{"compound": "Co adatom on pseudomorphic 2 ML Ir/Ru(0001)", "method": "transition-state theory on PBEsol with r²SCAN+rVV10's prefactor", "remark": "not checked against measurements; the added element's arrangement is assumed", "rate per path of hopping in the easiest direction (25 °C) [s⁻¹]": 1.2e+07, "rate per path of hopping in the easiest direction (100 °C) [s⁻¹]": 1.4e+08, "rate per path of hopping in the easiest direction (250 °C) [s⁻¹]": 2.3e+09, "rate per path of hopping in the easiest direction (400 °C) [s⁻¹]": 1.1e+10}
{"compound": "single Mo adatom on Al(111) with Ta in a quarter of its top layer", "method": "transition-state theory on PBEsol with r²SCAN+rVV10's prefactor", "remark": "not checked against measurements; the added element's arrangement is assumed", "rate per path of hopping in the easiest direction (25 °C) [s⁻¹]": 2.6e-06, "rate per path of hopping in the easiest direction (100 °C) [s⁻¹]": 0.014, "rate per path of hopping in the easiest direction (250 °C) [s⁻¹]": 250, "rate per path of hopping in the easiest direction (400 °C) [s⁻¹]": 58000}
{"compound": "single iridium adatom on the fluorine-terminated (111) surface of silicon (one fluorine atom per top-layer atom)", "method": "transition-state theory on rev-vdW-DF2 with r²SCAN+rVV10's prefactor", "remark": "the same calculation in r2SCAN+rVV10 missed its lab check on barriers; it lies within the top layers, so is no ordinary adatom; the saddle lies beneath the surface; an idealized termination", "rate per path of hopping in the easiest direction (25 °C) [s⁻¹]": 32000, "rate per path of hopping in the easiest direction (100 °C) [s⁻¹]": 1.2e+06, "rate per path of hopping in the easiest direction (250 °C) [s⁻¹]": 7.8e+07, "rate per path of hopping in the easiest direction (400 °C) [s⁻¹]": 7.8e+08}
{"compound": "individual Cl atom on the (100) surface of Ir", "method": "transition-state theory on PBEsol with r²SCAN+rVV10's prefactor", "remark": "the same calculation in r2SCAN+rVV10 missed its lab check on barriers", "rate per path of hopping in the easiest direction (25 °C) [s⁻¹]": 1.6e+10, "rate per path of hopping in the easiest direction (100 °C) [s⁻¹]": 5.5e+10, "rate per path of hopping in the easiest direction (250 °C) [s⁻¹]": 2.2e+11}
{"compound": "individual S atom on the (100) surface of Ag", "method": "transition-state theory on RPBE with r²SCAN+rVV10's prefactor", "remark": "the same calculation in r2SCAN+rVV10 missed its lab check on barriers", "rate per path of hopping in the easiest direction (25 °C) [s⁻¹]": 4.0, "rate per path of hopping in the easiest direction (100 °C) [s⁻¹]": 1000, "rate per path of hopping in the easiest direction (250 °C) [s⁻¹]": 560000, "rate per path of hopping in the easiest direction (400 °C) [s⁻¹]": 1.9e+07}
{"compound": "isolated titanium adatom on the (110) surface of copper subjected to 3% tensile biaxial strain", "method": "transition-state theory on RPBE with r²SCAN+rVV10's prefactor", "remark": "not checked against measurements; the adatom is metastable, as it's lower once it enters or rearranges the surface; only a scale, as the barrier is under 3 kT", "rate per path of hopping in the easiest direction (400 °C) [s⁻¹]": 1.9e+11}
{"compound": "individual Mn atom on the (111) surface of Pt", "method": "transition-state theory on PBEsol with r²SCAN+rVV10's prefactor", "remark": "the same calculation in r2SCAN+rVV10 missed its lab check on barriers; only a scale, as the barrier is under 3 kT", "rate per path of hopping in the easiest direction (400 °C) [s⁻¹]": 1.7e+11}
{"compound": "individual Ti atom on the (100) surface of Rh", "method": "transition-state theory on RPBE with r²SCAN+rVV10's prefactor", "remark": "the same calculation in r2SCAN+rVV10 missed its lab check on barriers", "rate per path of hopping in the easiest direction (25 °C) [s⁻¹]": 11, "rate per path of hopping in the easiest direction (100 °C) [s⁻¹]": 2100, "rate per path of hopping in the easiest direction (250 °C) [s⁻¹]": 820000, "rate per path of hopping in the easiest direction (400 °C) [s⁻¹]": 2.3e+07}
{"compound": "single Cu adatom on Mo(110) with Au in a quarter of its top layer", "method": "transition-state theory on PBEsol", "remark": "not checked against measurements; the added element's arrangement is assumed; the prefactor is assumed, and may be tenfold off", "rate per path of hopping in the easiest direction (25 °C) [s⁻¹]": 1000, "rate per path of hopping in the easiest direction (100 °C) [s⁻¹]": 120000, "rate per path of hopping in the easiest direction (250 °C) [s⁻¹]": 2.9e+07, "rate per path of hopping in the easiest direction (400 °C) [s⁻¹]": 6.5e+08}
{"compound": "a single Co adatom on Ta(110) with W in a quarter of its top layer", "method": "transition-state theory on RPBE with r²SCAN+rVV10's prefactor", "remark": "not checked against measurements; functionals disagree on its spin; the added element's arrangement is assumed", "rate per path of hopping in the easiest direction (25 °C) [s⁻¹]": 0.26, "rate per path of hopping in the easiest direction (100 °C) [s⁻¹]": 110, "rate per path of hopping in the easiest direction (250 °C) [s⁻¹]": 110000, "rate per path of hopping in the easiest direction (400 °C) [s⁻¹]": 4.9e+06}